DFT results

| Formula | Space group | Case | Theory | Remark | Result |
|---|---|---|---|---|---|
| TaRuPt₄ | F4̄3m, cubic | - | HISS | - | lowest optical phonon at the zone centre (negative if imaginary) -55.28 cm⁻¹ |
| 1T-SiTe2 | P-3m1 | -1% uniaxial strain along [11-20] | BEEF-vdW | - | lowest optical phonon at the zone centre (negative if imaginary) 77.70 cm⁻¹ |
| RuCo2NiSi8 | P4/mmm | - | GFN1-xTB (tight binding) | doubtful: it relaxed to a cell whose proportions differ from the given one's by over 8% | lowest optical phonon at the zone centre (negative if imaginary) 26.66 cm⁻¹ |
| Ta2VGeSi5 | C2 | - | LAK | doubtful: it includes the strain energy of another functional's geometry | energy of formation -0.28 eV/atom |
| CsMg₂Cd₂As₃ | P4mm, tetragonal | - | SCAN | - | volume 27.3 Å³/atom |
| Si₅C₃Ge₂ | I4̄m2, tetragonal | under biaxial strain of +1.6% in the (001) plane, other dimensions fixed | DFT (PBEsol) | - | lowest optical phonon at the zone centre (negative if imaginary) 75.31 cm⁻¹ |
| RhPdCu₆ | P4/mmm, tetragonal | - | HISS | - | theoretical band gap 0.00 eV |
| GaRhF₆ | R3̄, rhombohedral | - | rev-vdW-DF2 | - | mean electron mass 3.36 m_e |
| ordered Cd₀.₅Zn₀.₅O | R3m, rhombohedral | - | DFT (PBEsol) | - | lowest optical phonon at the zone centre (negative if imaginary) 29.23 cm⁻¹; lattice thermal conductivity across the c axis at 300 K 7.940 W/(m K) |
| CV₂ | P3̄m1, trigonal | uniaxial strain ∥ [112̄0]: -1.2% | r2SCAN meta-GGA | doubtful | mean Fermi velocity 2.303 10⁵ m/s |
| ordered Hf₀.₅Ti₀.₅GeO₄ | Cmmm, orthorhombic | - | r2SCAN meta-GGA | - | theoretical smallest direct gap 1.945 eV |
| TiSiC₂ | P3m1, trigonal | - | TASK | - | hole mass (harmonic mean over directions) 0.348 m_e |
| BiSbTe₃ | Cm, monoclinic | - | rVV10 | - | volume 35.6 Å³/atom |
| AgBi₃O₆ | P2/m, monoclinic | - | HSE06 hybrid DFT | - | theoretical smallest direct gap 1.692 eV |
| SnPbSi | P3̄m1, trigonal | at the lattice parameters of SnGeSi | HSE06 hybrid DFT | - | theoretical band gap 0.00 eV |
| CsLi2RhCl6 | R-3 | - | revTPSS | - | theoretical band gap 2.19 eV |
| Hf₂TiSiC₄ | P3m1, trigonal | - | HSE06 hybrid DFT | - | theoretical smallest direct gap 1.826 eV |
| ordered Cs₀.₅Rb₀.₅NaSe | P4mm, tetragonal | - | PET-MAD-S 1.6 (machine-learned potential) | - | bulk modulus 20 GPa |
| Mo₂RuNi | P4/mmm, tetragonal | - | r2SCAN meta-GGA | - | bulk modulus 280 GPa |
| ordered Al₀.₆Ga₀.₄Sb₀.₄As₀.₆ | Cm, monoclinic | (001) plane strained biaxially by +0.5% | PET-OMAD-S (machine-learned potential) | - | volume 25.2 Å³/atom |
| Au₂Ag₈InSb | C2/m, monoclinic | - | DFT (PBEsol) | - | bulk modulus 114 GPa |
| BaZn₂GaSn | I4mm, tetragonal | - | HSE06 hybrid DFT | - | energy of formation -0.42 eV/atom |
| Ra₃SrO₄ | Cmmm, orthorhombic | - | DFT (PBEsol) | without LO-TO splitting | top optical phonon 400 cm-1 |
| BaMgPt₂In | I4̄m2, tetragonal | - | DFT (PBEsol) | - | density of states within about 0.2 eV of the Fermi level 0.475 states/eV per atom; shear modulus (Hill average) 24.10 GPa; Young's modulus (Hill average) 65.72 GPa; elastic constant C11 104.0 GPa; elastic constant C12 54.88 GPa; elastic constant C13 71.94 GPa |
| PdInO₂ | R3̄m, rhombohedral | - | DFT (PBEsol) | - | density of states within about 0.2 eV of the Fermi level 0.191 states/eV per atom; mean Fermi velocity 5.176 10⁵ m/s; shear modulus (Hill average) 43.81 GPa; Young's modulus (Hill average) 119.3 GPa; elastic constant C11 177.7 GPa; elastic constant C12 89.91 GPa |
| ZrCuSn | P6̄m2, hexagonal | - | HSE06 hybrid DFT | - | volume 18.8 Å³/atom |
| In₄Au₄BiSb₃ | P4̄3m, cubic | at the lattice parameters of In₄Ni₄BiSb₃ | HSE06 hybrid DFT | - | theoretical band gap 0.00 eV |
| Mg₂CdSnS₄ | R3m, rhombohedral | at the lattice parameters of Mg₂CdZnS₄ | r2SCAN meta-GGA | - | mean distance to the nearest neighbour 2.587 Å; mean distance from the Sn site to its 6 nearest neighbours 2.767 Å |
| CaPt₆B₂ | P6/mmm, hexagonal | - | SevenNet-0 (machine-learned potential) | without LO-TO splitting | top optical phonon 565 cm-1 |
| TaMoSi₃C₅ | R3m, rhombohedral | - | DFT (PBEsol) | - | energy of formation 0.12 eV/atom |
| AlSe | R3m, rhombohedral | - | HSE06+D3(BJ) | - | theoretical band gap 1.88 eV |
| VNi₂Si₂ | I4/mmm, tetragonal | at the lattice parameters of TaNi₂Si₂ | DFT (PBEsol) | - | density of states within about 0.2 eV of the Fermi level 0.688 states/eV per atom; spin polarisation near the Fermi level -15.81 %; largest spin moment on one atom 0.749 μB |